At the PBEsol level, HfFeIr2Co2AlGa (Pm) (2 + 2 superlattice) shows a mean interatomic distance between gallium and its 12 nearest neighbouring atoms of 2.731 angstrom and a mean interatomic distance between aluminum and its 12 nearest neighbouring atoms of 2.726 angstrom. At the PBEsol level, Mg4La6GaSn (Cmmm) (2 + 2 superlattice) shows a mean interatomic distance between gallium and its 12 nearest neighbouring atoms of 3.462 angstrom. At the r2SCAN level, Hf2Ti2In2AlGa (Pmm2) (1 + 1 superlattice) shows a mean interatomic distance between gallium and its 12 nearest neighbouring atoms of 2.887 angstrom. According to r2SCAN, TiNiPt2AlGa (Pmm2) (2 + 2 superlattice) has a mean interatomic distance between gallium and its 12 nearest neighbouring atoms of 2.711 angstrom.